TiNbAl2 (Pmmm) | PBEsol | E_form -0.36 eV atom⁻¹
ordered InP0.375As0.625 (Pm) | rSCAN (remark: doubtful: it includes the strain energy of another functional's geometry) | E_form -0.37 eV atom⁻¹
HfVN2 (P-6m2) | r²SCAN (remark: doubtful: it includes the strain energy of another functional's geometry) | E_form -1.35 eV atom⁻¹
ordered Si0.5Ge0.25Sn0.25 (P3m1) | PET-MAD-S 1.6 (machine-learned potential) | E_form 0.15 eV atom⁻¹
ZrSnSe4 (Imma) | MS2 (remark: doubtful: it includes the strain energy of another functional's geometry) | E_form -0.85 eV atom⁻¹
Zr2RuN3 (P-3m1) | PET-OMat-S (machine-learned potential) | E_form -1.10 eV atom⁻¹
Mn2RhCoGe2 (P-6m2) | optB88-vdW (remark: doubtful: it includes the strain energy of another functional's geometry) | E_form -0.12 eV atom⁻¹
RbCr2Mn2O8 (C2/m) | PBE+U | E_form -2.04 eV atom⁻¹
YHf2Nb (Pmm2) | PET-OMat-S (machine-learned potential) | E_form 0.22 eV atom⁻¹
BaSrNb2O6 (Fm-3m) | PBEsol (remark: doubtful: it includes the strain energy of another functional's geometry) | E_form -2.88 eV atom⁻¹
Cs2AgF4 (I4/mmm) | SevenNet-l3i5 (machine-learned potential) | E_form -2.15 eV atom⁻¹
TaPtS4 (P2/m) | rev-vdW-DF2 (remark: doubtful: it includes the strain energy of another functional's geometry) | E_form -0.73 eV atom⁻¹
GaLuO3 (R-3) | PBE (remark: doubtful: it includes the strain energy of another functional's geometry) | E_form -2.57 eV atom⁻¹
CoNi3Si8 (I4/mmm) | LDA | E_form -0.54 eV atom⁻¹
K6NbSbSe8 (R3) | PET-MAD-S 1.6 (machine-learned potential) | E_form -1.19 eV atom⁻¹
ordered Ga0.125Al0.875N (Cm) | r²SCAN (remark: doubtful: it includes the strain energy of another functional's geometry) | E_form -1.56 eV atom⁻¹